First-principles data

formula & symmetry & case & method & result & expt. \\
\hline
Ba & Im-3m & - & PBE & density of states N(E) averaged over approximately EF ± 0.4 eV 1.488 states/eV per atom; Voigt–Reuss–Hill shear modulus 5.79 GPa; VRH Young's modulus 14.23 GPa; second-order elastic constant C11 11.92 GPa; second-order elastic constant C12 7.21 GPa; second-order elastic constant C44 10.40 GPa & shear modulus = 4.86 GPa, Young's modulus = 12.8 GPa (bcc), C11 = 12.6 GPa (single crystal), C12 = 8 GPa (single crystal), C44 = 9.5 GPa (single crystal) \\
Hf2ZrCN2 & Imm2, no. 44 & - & PBEsol & density of states N(E) averaged over approximately EF ± 0.4 eV 0.247 states/eV per atom & - \\
KEuAu2Al2 & Cm, no. 8 & (010) facet, 7.3 Å thin film & MACE-MPA-0 (machine-learned potential) & surface energy γ 0.5 J/m^2 & - \\
K2CdSiSe4 & I-4, no. 82 & (100) facet, 7.5 Å thin film & PBE & ionisation energy 5.2 eV & - \\
ordered SnGe0.5Si1.5N4 & Pm, no. 6 & - & PET-OMat-S (machine-learned potential) & Voigt–Reuss–Hill shear modulus 61.72 GPa; VRH Young's modulus 160.4 GPa & - \\
magnesium telluride & Cmc2_1, no. 36 & Bi replacing Te (Bi_Te), 1-in-16 doping, with +1.5% equibiaxial strain parallel to (10-10) & MACE-MPA-0 (machine-learned potential) & substitution energy E_sub 1.9 eV & - \\
CdIn2 & - & (001) slab, approximately 8 Å thick, {111} in cubic notation, with tin replacing the outermost indium & PBE & theoretical bandgap 0.0 eV & - \\
MgTbPb & F-43m, no. 216 & - & MACE-MPA-0 (machine-learned potential) & volume 29 A^3/atom & - \\